Relaxed structures from a DFT study of Sb on Se's site in Ge4SeS3 (P-1)

They can include metastable forms and reference structures, such as a clean host or a free molecule. Learned potentials proposed many of the starting structures, and made any amorphous part.

A periodic cell (Ge32S24SbSe7, charge +2, net moment 1 μB), relaxed in HSE06:
64
Lattice="2.3529 -11.3034 -0.0003 -11.5463 -0.0593 -0.0006 -3.515 2.8268 -10.6645" pbc="T T T"
Ge -1.314 -7.22 -9.892
Ge -6.694 -7.434 -9.425
Ge -10.333 -4.643 -9.412
Ge -4.552 -4.541 -9.373
Ge -8.044 -1.818 -9.416
Ge -11.349 1.009 -9.342
Ge -5.66 1.001 -9.285
S -3.532 -7.837 -9.222
S -12.762 -4.963 -9.171
Ge -2.319 -1.528 -9.246
S -9.015 -7.909 -9.099
S -6.903 -5.032 -9.085
S -10.416 -2.235 -9.07
S -8.036 0.606 -9.054
S -4.655 -2.108 -9.014
S -13.744 0.94 -8.972
Sb -0.37 -8.343 -7.462
S -9.829 -5.149 -7.077
S -4.013 -4.986 -7.048
S -10.879 0.612 -7.001
Se -6.21 -7.821 -6.945
Se -7.584 -2.225 -6.922
Ge -9.429 -7.517 -6.759
Ge -3.733 -7.37 -6.846
Ge -1.657 -4.646 -6.802
Se -1.764 -2.095 -6.847
S -5.339 0.566 -6.815
Ge -7.471 -4.748 -6.729
Ge -10.769 -1.793 -6.706
Ge -8.509 0.946 -6.678
Ge -5.104 -1.839 -6.633
Ge -3.351 1.05 -5.649
Ge -9.869 -9.564 -3.951
Ge -4.33 -9.54 -3.976
Ge -7.703 -6.758 -3.96
Ge -11.034 -3.885 -3.967
Ge -8.817 -1.187 -4.012
Ge -1.969 -6.562 -3.94
Ge -5.329 -3.865 -3.949
Ge -2.991 -1.141 -3.903
Se -10.97 -6.424 -3.766
Se -5.169 -6.393 -3.757
S -1.912 -9.056 -3.722
S -8.672 -3.566 -3.659
S -2.928 -3.504 -3.664
Se -12.085 -0.777 -3.726
Se -6.333 -0.742 -3.694
S -7.545 -9.18 -3.645
S -4.641 -9.174 -1.616
S 1.122 -9.1 -1.582
S -8.084 -6.353 -1.598
S -2.313 -6.293 -1.58
S -5.759 -3.537 -1.584
S 0.017 -3.496 -1.573
S -9.223 -0.718 -1.635
S -3.46 -0.644 -1.622
Ge -7.002 -9.624 -1.314
Ge -1.249 -9.564 -1.273
Ge -10.463 -6.701 -1.275
Ge -4.714 -6.741 -1.263
Ge -8.163 -3.93 -1.289
Ge -2.375 -3.876 -1.284
Ge -11.544 -1.164 -1.251
Ge -5.837 -1.133 -1.214

A periodic cell (Ge32S24SbSe7, charge +1), relaxed in HSE06:
64
Lattice="2.3529 -11.3034 -0.0003 -11.5463 -0.0593 -0.0006 -3.515 2.8268 -10.6645" pbc="T T T"
Ge -1.263 -7.23 -9.838
Ge -6.691 -7.446 -9.419
Ge -10.318 -4.624 -9.401
Ge -4.531 -4.539 -9.377
Ge -8.049 -1.802 -9.427
Ge -11.415 1.036 -9.337
Ge -5.661 1.011 -9.287
S -3.515 -7.822 -9.214
S -12.752 -4.939 -9.185
Ge -2.317 -1.459 -9.211
S -9.025 -7.885 -9.096
S -6.885 -5.032 -9.082
S -10.419 -2.222 -9.069
S -8.053 0.613 -9.063
S -4.636 -2.099 -9.022
S -13.788 1 -8.882
Sb -0.401 -8.203 -7.378
S -9.808 -5.098 -7.065
S -3.99 -4.992 -7.051
S -10.881 0.619 -7.008
Se -6.209 -7.821 -6.936
Ge -3.723 -7.382 -6.86
Se -7.581 -2.2 -6.936
Ge -1.63 -4.672 -6.835
Se -1.759 -2.122 -6.828
S -5.348 0.624 -6.849
Ge -9.418 -7.475 -6.747
Ge -7.452 -4.716 -6.73
Ge -10.769 -1.782 -6.699
Ge -8.506 0.944 -6.687
Ge -5.107 -1.774 -6.638
Ge -3.264 1.069 -5.716
Ge -9.896 -9.573 -3.99
Ge -4.308 -9.554 -3.989
Ge -7.699 -6.771 -3.964
Ge -11.06 -3.878 -3.96
Ge -8.846 -1.165 -3.973
Ge -1.982 -6.601 -3.923
Ge -5.27 -3.9 -3.938
Ge -3.055 -1.221 -3.919
Se -10.975 -6.421 -3.799
Se -12.117 -0.782 -3.767
S -7.561 -9.187 -3.667
S -1.896 -9.101 -3.73
Se -5.164 -6.421 -3.741
S -8.693 -3.551 -3.66
Se -6.354 -0.755 -3.703
S -2.878 -3.608 -3.606
S -4.621 -9.196 -1.628
S 1.109 -9.116 -1.635
S -8.094 -6.363 -1.609
S -2.289 -6.349 -1.551
S -5.768 -3.551 -1.588
S 0.023 -3.505 -1.576
S -9.263 -0.707 -1.61
S -3.458 -0.689 -1.582
Ge -7.009 -9.606 -1.324
Ge -1.249 -9.599 -1.308
Ge -10.482 -6.734 -1.313
Ge -8.172 -3.939 -1.301
Ge -2.356 -3.93 -1.254
Ge -11.616 -1.15 -1.291
Ge -4.688 -6.78 -1.249
Ge -5.83 -1.143 -1.218

A periodic cell (Ge32S24SbSe7, net moment 1 μB), relaxed in HSE06:
64
Lattice="2.3529 -11.3034 -0.0003 -11.5463 -0.0593 -0.0006 -3.515 2.8268 -10.6645" pbc="T T T"
Ge -1.155 -7.345 -9.576
Ge -6.85 -7.441 -9.39
Ge -10.278 -4.617 -9.401
Ge -4.505 -4.625 -9.379
Ge -8.043 -1.773 -9.436
Ge -2.227 -1.749 -9.386
Ge -5.713 1.002 -9.4
Ge -11.482 1.025 -9.317
S -3.485 -7.864 -9.185
S -12.692 -4.999 -9.191
S -6.884 -5.025 -9.061
S -10.405 -2.207 -9.082
S -4.599 -2.224 -9.065
S -8.097 0.639 -9.084
S -9.213 -7.866 -9.003
S -13.861 0.596 -9.007
Sb -0.615 -7.746 -6.952
S -3.904 -5.08 -7.036
S -9.746 -4.978 -7.033
S -10.925 0.612 -6.994
S -5.225 0.607 -7.042
Se -6.285 -7.809 -6.92
Se -7.533 -2.151 -6.949
Se -1.731 -2.18 -6.909
Ge -3.743 -7.461 -6.838
Ge -1.546 -4.729 -6.834
Ge -7.399 -4.655 -6.706
Ge -10.78 -1.793 -6.707
Ge -5.044 -1.762 -6.714
Ge -8.549 0.972 -6.709
Ge -9.52 -7.345 -6.632
Ge -2.867 0.892 -6.641
Ge -9.925 -9.541 -3.991
Ge -4.153 -9.527 -3.98
Ge -11.083 -3.874 -3.956
Ge -5.282 -3.879 -3.951
Ge -8.852 -1.136 -3.96
Ge -3.08 -1.134 -3.967
Ge -7.684 -6.759 -3.932
Ge -1.924 -6.741 -3.934
S -1.783 -9.15 -3.67
Se -10.944 -6.407 -3.749
Se -5.155 -6.399 -3.729
Se -12.123 -0.761 -3.738
Se -6.347 -0.743 -3.732
S -7.569 -9.16 -3.637
S -8.714 -3.526 -3.642
S -2.916 -3.532 -3.629
S -4.632 -9.192 -1.616
S 1.116 -9.131 -1.638
S -8.082 -6.34 -1.569
S -2.285 -6.338 -1.57
S -5.78 -3.543 -1.594
S -0.002 -3.498 -1.587
S -9.259 -0.686 -1.596
S -3.473 -0.677 -1.6
Ge -7.017 -9.586 -1.304
Ge -1.257 -9.561 -1.325
Ge -10.465 -6.778 -1.262
Ge -4.664 -6.778 -1.254
Ge -8.172 -3.925 -1.288
Ge -2.386 -3.918 -1.289
Ge -11.619 -1.133 -1.257
Ge -5.832 -1.126 -1.243

A periodic cell (Ge32S24SbSe7, charge -1), relaxed in HSE06:
64
Lattice="2.3529 -11.3034 -0.0003 -11.5463 -0.0593 -0.0006 -3.515 2.8268 -10.6645" pbc="T T T"
Ge -6.853 -7.448 -9.392
Ge -1.088 -7.406 -9.421
Ge -10.275 -4.624 -9.371
Ge -4.498 -4.622 -9.369
Ge -8.068 -1.757 -9.43
Ge -2.258 -1.742 -9.413
Ge -11.527 1.037 -9.353
Ge -5.751 1.035 -9.382
S -3.482 -7.85 -9.15
S -9.227 -7.852 -9.064
S -12.662 -5.028 -9.139
S -6.881 -5.021 -9.071
S -10.419 -2.207 -9.068
S -4.618 -2.216 -9.065
S -8.143 0.655 -9.068
S -13.907 0.601 -9.048
S -3.911 -5.073 -7.029
S -9.731 -5.01 -7.021
S -10.99 0.635 -7.012
S -5.242 0.62 -7.027
Se -6.355 -7.782 -6.912
Se -7.543 -2.147 -6.949
Se -1.76 -2.141 -6.936
Sb -0.642 -7.727 -6.777
Ge -3.785 -7.47 -6.791
Ge -1.552 -4.686 -6.781
Ge -9.532 -7.404 -6.686
Ge -7.391 -4.657 -6.721
Ge -10.827 -1.764 -6.704
Ge -5.057 -1.741 -6.715
Ge -2.87 0.914 -6.669
Ge -8.618 1.006 -6.701
Ge -1.811 -6.83 -4.139
Ge -9.926 -9.534 -3.976
Ge -4.121 -9.52 -3.953
Ge -7.674 -6.758 -3.963
Ge -11.1 -3.882 -3.936
Ge -5.287 -3.877 -3.944
Ge -8.881 -1.108 -3.935
Ge -3.099 -1.118 -3.95
Se -10.903 -6.399 -3.716
Se -5.164 -6.388 -3.711
Se -12.137 -0.758 -3.718
Se -6.368 -0.743 -3.723
S -7.557 -9.16 -3.646
S -1.747 -9.212 -3.64
S -8.73 -3.5 -3.643
S -2.934 -3.512 -3.618
S -4.61 -9.179 -1.597
S 1.147 -9.133 -1.619
S -8.084 -6.323 -1.589
S -2.273 -6.341 -1.614
S -5.803 -3.521 -1.585
S -0.009 -3.5 -1.578
S -9.279 -0.667 -1.571
S -3.491 -0.673 -1.574
Ge -7.01 -9.552 -1.292
Ge -1.232 -9.548 -1.289
Ge -2.39 -3.964 -1.277
Ge -8.19 -3.92 -1.297
Ge -10.454 -6.778 -1.226
Ge -4.607 -6.761 -1.238
Ge -11.641 -1.126 -1.213
Ge -5.851 -1.108 -1.234

A periodic cell (Ge32S24SbSe7, charge +1, net moment 2 μB), relaxed in HSE06:
64
Lattice="2.3529 -11.3034 -0.0003 -11.5463 -0.0593 -0.0006 -3.515 2.8268 -10.6645" pbc="T T T"
Ge -1.151 -7.396 -9.554
Ge -6.862 -7.436 -9.405
Ge -10.27 -4.635 -9.402
Ge -4.539 -4.621 -9.416
Ge -8.033 -1.782 -9.437
Ge -2.251 -1.781 -9.421
Ge -5.714 0.99 -9.413
Ge -11.455 1.02 -9.318
S -3.472 -7.884 -9.174
S -12.697 -5.033 -9.205
S -6.905 -5.023 -9.07
S -10.396 -2.224 -9.078
S -4.618 -2.217 -9.072
S -8.084 0.633 -9.07
S -9.22 -7.876 -8.998
S -13.85 0.574 -9.012
S -3.94 -5.075 -7.052
S -9.742 -5.008 -7.023
S -10.917 0.592 -6.997
S -5.196 0.578 -7.024
Se -6.301 -7.806 -6.924
Sb -0.596 -7.668 -6.852
Ge -1.608 -4.714 -6.872
Se -7.523 -2.156 -6.944
Se -1.733 -2.175 -6.924
Ge -3.783 -7.457 -6.814
Ge -7.391 -4.664 -6.706
Ge -10.763 -1.813 -6.711
Ge -5.034 -1.815 -6.714
Ge -2.908 0.934 -6.724
Ge -8.549 0.972 -6.696
Ge -9.474 -7.359 -6.623
Ge -9.914 -9.532 -3.963
Ge -4.163 -9.507 -3.966
Ge -5.306 -3.855 -3.955
Ge -8.849 -1.144 -3.974
Ge -3.065 -1.085 -3.984
Ge -7.686 -6.754 -3.913
Ge -1.937 -6.702 -3.896
Ge -11.072 -3.882 -3.946
Se -10.951 -6.409 -3.723
Se -5.16 -6.38 -3.738
S -2.94 -3.475 -3.663
Se -12.118 -0.757 -3.731
Se -6.35 -0.727 -3.728
S -7.558 -9.16 -3.618
S -1.796 -9.109 -3.649
S -8.707 -3.532 -3.643
S -4.652 -9.172 -1.606
S 1.124 -9.132 -1.614
S -8.071 -6.341 -1.554
S -5.784 -3.518 -1.595
S -0.014 -3.478 -1.576
S -9.254 -0.7 -1.605
S -3.488 -0.644 -1.636
S -2.311 -6.291 -1.546
Ge -7.018 -9.604 -1.297
Ge -1.25 -9.542 -1.316
Ge -4.693 -6.746 -1.255
Ge -8.171 -3.919 -1.289
Ge -2.411 -3.868 -1.308
Ge -11.611 -1.127 -1.264
Ge -5.845 -1.103 -1.251
Ge -10.449 -6.777 -1.243

A periodic cell (Ge32S24SbSe7, charge +3, net moment 2 μB), relaxed in HSE06 with forces of up to 0.13 eV/Å left:
64
Lattice="2.3529 -11.3034 -0.0003 -11.5463 -0.0593 -0.0006 -3.515 2.8268 -10.6645" pbc="T T T"
Ge -1.308 -7.234 -10.053
Ge -6.877 -7.377 -9.484
Ge -8.013 -1.792 -9.454
Ge -10.279 -4.682 -9.374
Ge -4.597 -4.569 -9.388
Ge -2.262 -1.82 -9.424
Ge -5.64 1.025 -9.397
Ge -11.369 0.94 -9.339
S -3.451 -7.841 -9.154
S -9.247 -7.92 -9.07
S -12.71 -5.04 -9.149
S -6.975 -4.978 -9.08
S -10.386 -2.264 -9.11
S -4.636 -2.159 -9.084
S -13.79 0.55 -9.111
S -8.027 0.633 -9.115
Se -6.279 -7.811 -6.989
S -9.752 -5.095 -6.99
S -4.04 -4.98 -7.044
S -10.844 0.549 -7.019
S -5.084 0.643 -7.019
Se -1.724 -2.184 -6.936
Se -7.55 -2.121 -6.947
Ge -9.095 -7.343 -6.808
Ge -3.778 -7.346 -6.792
Ge -1.678 -4.733 -6.778
Ge -10.717 -1.861 -6.761
Ge -2.743 0.512 -6.84
Ge -8.466 0.946 -6.767
Ge -7.372 -4.623 -6.703
Ge -5.047 -1.777 -6.713
Sb -11.309 -8.446 -5.676
Ge -4.21 -9.526 -3.978
Ge -11.078 -3.846 -3.978
Ge -5.375 -3.839 -3.984
Ge -8.831 -1.16 -4.026
Ge -3.223 -1.071 -3.962
Ge -7.789 -6.672 -3.933
Ge -2.073 -6.627 -3.806
Se -5.266 -6.38 -3.757
Se -12.19 -0.755 -3.831
Se -6.339 -0.736 -3.756
Ge -9.827 -9.671 -3.739
S -7.631 -9.126 -3.706
S -8.708 -3.544 -3.667
S -2.995 -3.453 -3.678
S -1.881 -9.058 -3.545
Se -11.066 -6.343 -3.548
S -9.259 -0.709 -1.651
S -4.705 -9.161 -1.616
S 1.079 -9.078 -1.55
S -8.106 -6.3 -1.567
S -5.801 -3.527 -1.608
S -0.052 -3.452 -1.619
S -3.51 -0.65 -1.6
S -2.447 -6.224 -1.502
Ge -7.014 -9.625 -1.326
Ge -8.183 -3.869 -1.301
Ge -2.495 -3.794 -1.314
Ge -11.606 -1.15 -1.325
Ge -5.881 -1.123 -1.257
Ge -1.382 -9.585 -1.229
Ge -4.82 -6.707 -1.25
Ge -10.429 -6.641 -1.075

A periodic cell (Ge32S24SbSe7, charge +3), relaxed in DD-RSH-CAM:
64
Lattice="2.3529 -11.3034 -0.0003 -11.5463 -0.0593 -0.0006 -3.515 2.8268 -10.6645" pbc="T T T"
Ge -6.88 -7.344 -9.543
Ge -4.614 -4.562 -9.453
Ge -2.317 -1.846 -9.479
Ge -8.084 -1.742 -9.454
Ge -11.342 0.907 -9.523
Ge -10.301 -4.705 -9.384
Ge -5.634 1.057 -9.423
S -9.269 -7.943 -9.272
S -13.785 0.552 -9.348
S -12.733 -5.094 -9.152
S -3.453 -7.808 -9.143
S -6.993 -4.937 -9.134
S -10.468 -2.295 -9.086
S -4.705 -2.152 -9.137
S -8.027 0.708 -9.101
Ge -1.247 -7.309 -8.427
S -4.097 -4.952 -7.07
S -10.86 0.566 -7.136
Ge -2.609 0.565 -7.079
Ge -9.094 -7.472 -7.034
S -9.669 -5.226 -7.002
Se -7.608 -2.078 -6.952
S -4.932 0.609 -7.047
Se -6.628 -7.693 -6.916
Se -1.919 -1.82 -6.906
Ge -3.606 -7.262 -6.792
Ge -1.754 -4.946 -6.808
Ge -8.555 1.038 -6.762
Ge -7.33 -4.599 -6.735
Ge -10.831 -1.785 -6.747
Ge -5.058 -1.804 -6.749
Sb -11.198 -8.472 -5.628
Ge -4.224 -9.493 -3.981
Ge -11.084 -3.837 -3.985
Ge -5.37 -3.826 -3.981
Ge -8.84 -1.159 -4.013
Ge -3.191 -1.063 -3.958
Ge -7.757 -6.715 -3.93
Ge -2.097 -6.611 -3.82
Se -12.147 -0.784 -3.8
Se -6.339 -0.718 -3.79
Ge -9.737 -9.698 -3.707
S -7.533 -9.165 -3.667
Se -5.254 -6.369 -3.745
S -8.705 -3.561 -3.686
S -2.992 -3.441 -3.674
S -1.866 -9.033 -3.615
Se -11.086 -6.364 -3.599
S -4.681 -9.156 -1.602
S 1.15 -9.155 -1.591
S -8.095 -6.342 -1.578
S -5.827 -3.499 -1.605
S -0.042 -3.506 -1.617
S -9.218 -0.743 -1.646
S -3.496 -0.639 -1.611
S -2.441 -6.223 -1.515
Ge -7.016 -9.643 -1.255
Ge -1.271 -9.546 -1.302
Ge -8.206 -3.903 -1.331
Ge -2.475 -3.796 -1.311
Ge -5.879 -1.085 -1.299
Ge -4.816 -6.718 -1.238
Ge -11.591 -1.17 -1.238
Ge -10.415 -6.789 -1.138

A periodic cell (Ge32S24SbSe7, charge +2, net moment 1 μB), relaxed in DD-RSH-CAM:
64
Lattice="2.3529 -11.3034 -0.0003 -11.5463 -0.0593 -0.0006 -3.515 2.8268 -10.6645" pbc="T T T"
Ge -1.312 -7.223 -9.913
Ge -6.696 -7.436 -9.434
Ge -10.334 -4.644 -9.419
Ge -4.551 -4.541 -9.38
Ge -8.048 -1.817 -9.427
Ge -2.32 -1.527 -9.255
Ge -11.349 1.005 -9.346
Ge -5.656 0.997 -9.291
S -3.532 -7.84 -9.228
S -12.763 -4.964 -9.178
S -9.017 -7.911 -9.099
S -6.904 -5.032 -9.09
S -10.421 -2.235 -9.073
S -8.037 0.608 -9.058
S -4.658 -2.107 -9.017
S -13.744 0.935 -8.981
Sb -0.382 -8.331 -7.471
S -9.829 -5.148 -7.077
S -4.012 -4.986 -7.049
S -10.876 0.612 -7
Se -6.209 -7.821 -6.946
Se -7.585 -2.224 -6.924
Ge -9.432 -7.515 -6.754
Ge -3.725 -7.37 -6.848
Ge -1.653 -4.65 -6.802
Se -1.767 -2.093 -6.845
S -5.336 0.565 -6.815
Ge -7.47 -4.75 -6.725
Ge -10.768 -1.795 -6.701
Ge -8.504 0.943 -6.674
Ge -5.101 -1.84 -6.63
Ge -3.34 1.054 -5.647
Ge -9.872 -9.562 -3.958
Ge -4.333 -9.536 -3.979
Ge -7.707 -6.757 -3.964
Ge -11.035 -3.883 -3.969
Ge -5.328 -3.864 -3.95
Ge -8.818 -1.186 -4.018
Ge -1.975 -6.559 -3.94
Ge -2.997 -1.147 -3.907
Se -10.969 -6.426 -3.765
Se -5.167 -6.396 -3.757
S -1.915 -9.053 -3.718
S -8.672 -3.566 -3.66
S -2.925 -3.512 -3.661
Se -12.085 -0.779 -3.725
Se -6.331 -0.742 -3.689
S -7.546 -9.179 -3.642
S -4.641 -9.177 -1.611
S 1.117 -9.097 -1.582
S -8.083 -6.352 -1.595
S -2.312 -6.293 -1.572
S -5.757 -3.539 -1.579
S 0.021 -3.497 -1.564
S -9.22 -0.717 -1.632
S -3.457 -0.644 -1.619
Ge -7.004 -9.623 -1.307
Ge -1.255 -9.561 -1.263
Ge -10.464 -6.698 -1.266
Ge -4.713 -6.742 -1.252
Ge -8.163 -3.928 -1.282
Ge -2.376 -3.875 -1.274
Ge -11.541 -1.164 -1.244
Ge -5.833 -1.133 -1.201

A periodic cell (Ge32S24SbSe7, charge +1), relaxed in DD-RSH-CAM:
64
Lattice="2.3529 -11.3034 -0.0003 -11.5463 -0.0593 -0.0006 -3.515 2.8268 -10.6645" pbc="T T T"
Ge -1.265 -7.231 -9.859
Ge -6.693 -7.449 -9.427
Ge -10.317 -4.626 -9.407
Ge -4.53 -4.54 -9.384
Ge -8.052 -1.801 -9.438
Ge -11.414 1.033 -9.343
Ge -5.656 1.006 -9.291
S -3.517 -7.826 -9.219
S -12.753 -4.938 -9.193
Ge -2.318 -1.46 -9.221
S -9.028 -7.887 -9.097
S -6.887 -5.033 -9.087
S -10.423 -2.222 -9.072
S -8.052 0.615 -9.069
S -4.639 -2.1 -9.027
S -13.788 0.994 -8.892
Sb -0.41 -8.193 -7.382
S -9.808 -5.097 -7.062
S -3.988 -4.993 -7.051
S -10.879 0.618 -7.009
Se -6.21 -7.82 -6.935
Ge -3.718 -7.383 -6.86
Se -7.583 -2.199 -6.939
Ge -1.627 -4.676 -6.837
Se -1.761 -2.12 -6.828
S -5.347 0.621 -6.845
Ge -9.416 -7.474 -6.741
Ge -7.452 -4.717 -6.726
Ge -10.766 -1.784 -6.694
Ge -8.501 0.942 -6.684
Ge -5.104 -1.777 -6.634
Ge -3.26 1.071 -5.707
Ge -9.899 -9.57 -3.994
Ge -4.313 -9.552 -3.991
Ge -7.702 -6.77 -3.967
Ge -11.062 -3.876 -3.961
Ge -8.847 -1.164 -3.977
Ge -1.987 -6.595 -3.924
Ge -5.27 -3.898 -3.94
Ge -3.056 -1.22 -3.926
Se -10.973 -6.424 -3.798
Se -12.114 -0.782 -3.77
S -7.562 -9.187 -3.665
S -1.9 -9.097 -3.726
Se -5.162 -6.423 -3.74
S -8.693 -3.552 -3.66
Se -6.352 -0.756 -3.701
S -2.877 -3.608 -3.605
S -4.619 -9.197 -1.623
S 1.108 -9.115 -1.631
S -8.092 -6.363 -1.606
S -5.766 -3.552 -1.583
S 0.027 -3.507 -1.568
S -9.262 -0.708 -1.607
S -3.454 -0.687 -1.584
S -2.286 -6.348 -1.544
Ge -7.01 -9.606 -1.318
Ge -1.254 -9.595 -1.298
Ge -10.482 -6.732 -1.305
Ge -8.173 -3.938 -1.294
Ge -11.616 -1.15 -1.285
Ge -4.687 -6.78 -1.238
Ge -2.355 -3.928 -1.246
Ge -5.827 -1.142 -1.207

A periodic cell (Ge32S24SbSe7, net moment 1 μB), relaxed in DD-RSH-CAM:
64
Lattice="2.3529 -11.3034 -0.0003 -11.5463 -0.0593 -0.0006 -3.515 2.8268 -10.6645" pbc="T T T"
Ge -1.154 -7.349 -9.591
Ge -6.851 -7.44 -9.4
Ge -10.277 -4.62 -9.407
Ge -4.503 -4.628 -9.383
Ge -8.045 -1.774 -9.446
Ge -2.228 -1.75 -9.395
Ge -5.711 1 -9.407
Ge -11.48 1.023 -9.322
S -3.486 -7.865 -9.187
S -12.694 -5 -9.195
S -6.885 -5.023 -9.066
S -10.409 -2.208 -9.085
S -4.601 -2.225 -9.068
S -8.098 0.641 -9.088
S -9.214 -7.866 -9.007
S -13.861 0.597 -9.013
S -3.902 -5.082 -7.034
S -9.745 -4.979 -7.032
Se -7.534 -2.149 -6.95
S -10.924 0.612 -6.994
S -5.225 0.606 -7.042
Se -6.288 -7.806 -6.921
Sb -0.624 -7.736 -6.95
Se -1.733 -2.174 -6.909
Ge -3.741 -7.464 -6.833
Ge -1.544 -4.727 -6.831
Ge -7.397 -4.656 -6.703
Ge -10.777 -1.795 -6.702
Ge -5.041 -1.765 -6.71
Ge -8.546 0.971 -6.706
Ge -9.516 -7.348 -6.628
Ge -2.865 0.89 -6.641
Ge -9.928 -9.539 -3.995
Ge -4.154 -9.525 -3.984
Ge -11.085 -3.873 -3.957
Ge -5.283 -3.878 -3.954
Ge -8.854 -1.134 -3.965
Ge -3.082 -1.132 -3.972
Ge -7.688 -6.756 -3.936
Ge -1.927 -6.738 -3.939
S -1.783 -9.149 -3.669
Se -10.942 -6.409 -3.749
Se -5.154 -6.401 -3.729
Se -12.121 -0.763 -3.737
Se -6.345 -0.744 -3.731
S -7.571 -9.159 -3.636
S -8.715 -3.525 -3.642
S -2.916 -3.53 -3.628
S -4.631 -9.193 -1.612
S 1.116 -9.132 -1.634
S -8.08 -6.341 -1.565
S -2.281 -6.338 -1.566
S -5.779 -3.544 -1.589
S -0.001 -3.5 -1.58
S -9.256 -0.686 -1.593
S -3.468 -0.677 -1.596
Ge -7.018 -9.586 -1.297
Ge -1.258 -9.56 -1.319
Ge -10.465 -6.777 -1.253
Ge -8.174 -3.924 -1.282
Ge -2.386 -3.917 -1.283
Ge -4.662 -6.778 -1.246
Ge -11.617 -1.132 -1.248
Ge -5.83 -1.125 -1.233

A periodic cell (Ge32S24SbSe7, charge -1), relaxed in DD-RSH-CAM:
64
Lattice="2.3529 -11.3034 -0.0003 -11.5463 -0.0593 -0.0006 -3.515 2.8268 -10.6645" pbc="T T T"
Ge -6.854 -7.447 -9.402
Ge -1.093 -7.404 -9.438
Ge -10.274 -4.627 -9.378
Ge -4.496 -4.625 -9.376
Ge -8.07 -1.757 -9.441
Ge -2.26 -1.743 -9.424
Ge -11.526 1.035 -9.36
Ge -5.75 1.032 -9.389
S -3.487 -7.849 -9.155
S -9.229 -7.852 -9.067
S -12.664 -5.025 -9.146
S -6.883 -5.018 -9.077
S -10.422 -2.208 -9.07
S -4.621 -2.218 -9.069
S -13.909 0.603 -9.053
S -8.145 0.656 -9.073
S -3.909 -5.074 -7.027
S -9.728 -5.011 -7.021
Se -7.545 -2.145 -6.95
S -10.99 0.635 -7.013
S -5.243 0.619 -7.027
Se -6.357 -7.777 -6.911
Se -1.763 -2.141 -6.937
Sb -0.644 -7.723 -6.779
Ge -3.781 -7.471 -6.788
Ge -1.55 -4.689 -6.78
Ge -9.524 -7.405 -6.682
Ge -7.387 -4.657 -6.719
Ge -10.825 -1.765 -6.699
Ge -5.056 -1.744 -6.711
Ge -2.87 0.908 -6.667
Ge -8.616 1.005 -6.698
Ge -1.813 -6.828 -4.141
Ge -9.928 -9.534 -3.979
Ge -4.123 -9.519 -3.956
Ge -7.677 -6.756 -3.967
Ge -3.101 -1.117 -3.954
Ge -11.102 -3.88 -3.938
Ge -5.289 -3.875 -3.946
Ge -8.883 -1.107 -3.939
Se -10.901 -6.4 -3.714
Se -5.164 -6.39 -3.709
Se -12.134 -0.761 -3.718
Se -6.366 -0.746 -3.722
S -7.558 -9.159 -3.646
S -1.748 -9.213 -3.638
S -8.73 -3.499 -3.644
S -2.934 -3.511 -3.617
S -4.61 -9.181 -1.591
S 1.148 -9.134 -1.615
S -8.082 -6.322 -1.586
S -2.27 -6.341 -1.611
S -5.802 -3.522 -1.579
S -0.007 -3.501 -1.571
S -9.276 -0.666 -1.567
S -3.487 -0.674 -1.571
Ge -7.012 -9.55 -1.285
Ge -1.233 -9.547 -1.282
Ge -2.39 -3.962 -1.27
Ge -8.192 -3.918 -1.291
Ge -10.453 -6.777 -1.215
Ge -4.607 -6.761 -1.229
Ge -11.64 -1.125 -1.203
Ge -5.849 -1.107 -1.223

A periodic cell (Ge32S24SbSe7, charge +1), relaxed in DD-RSH-CAM:
64
Lattice="2.3529 -11.3034 -0.0003 -11.5463 -0.0593 -0.0006 -3.515 2.8268 -10.6645" pbc="T T T"
Ge -1.148 -7.398 -9.565
Ge -6.863 -7.435 -9.415
Ge -10.271 -4.637 -9.409
Ge -4.537 -4.622 -9.422
Ge -8.036 -1.782 -9.447
Ge -2.251 -1.777 -9.43
Ge -5.711 0.989 -9.417
Ge -11.455 1.017 -9.324
S -3.475 -7.884 -9.179
S -12.699 -5.029 -9.213
S -6.905 -5.021 -9.076
S -10.399 -2.224 -9.082
S -4.619 -2.216 -9.075
S -8.085 0.635 -9.074
S -9.22 -7.877 -9.002
S -13.85 0.578 -9.015
S -3.939 -5.076 -7.051
S -9.74 -5.009 -7.023
S -10.915 0.591 -6.997
S -5.195 0.577 -7.023
Se -6.302 -7.805 -6.927
Sb -0.607 -7.669 -6.852
Ge -1.605 -4.714 -6.874
Se -7.525 -2.154 -6.945
Se -1.736 -2.172 -6.925
Ge -3.778 -7.459 -6.814
Ge -7.389 -4.665 -6.704
Ge -10.763 -1.815 -6.707
Ge -5.032 -1.814 -6.711
Ge -2.901 0.926 -6.712
Ge -8.546 0.971 -6.692
Ge -9.476 -7.362 -6.622
Ge -9.917 -9.53 -3.969
Ge -4.164 -9.505 -3.97
Ge -5.307 -3.853 -3.958
Ge -8.852 -1.143 -3.98
Ge -3.067 -1.085 -3.99
Ge -7.69 -6.752 -3.917
Ge -1.937 -6.703 -3.902
Ge -11.075 -3.882 -3.949
Se -10.948 -6.411 -3.721
Se -5.159 -6.381 -3.739
S -2.941 -3.476 -3.663
Se -12.116 -0.758 -3.727
Se -6.349 -0.728 -3.724
S -7.56 -9.158 -3.616
S -1.797 -9.111 -3.644
S -8.709 -3.531 -3.644
S -4.653 -9.173 -1.603
S 1.124 -9.133 -1.611
S -8.069 -6.341 -1.55
S -5.783 -3.519 -1.59
S -0.012 -3.48 -1.57
S -9.253 -0.699 -1.603
S -3.486 -0.644 -1.634
S -2.309 -6.29 -1.543
Ge -7.02 -9.602 -1.29
Ge -1.251 -9.541 -1.307
Ge -8.173 -3.917 -1.282
Ge -2.412 -3.866 -1.301
Ge -11.609 -1.128 -1.251
Ge -10.448 -6.776 -1.232
Ge -4.691 -6.746 -1.246
Ge -5.843 -1.103 -1.238
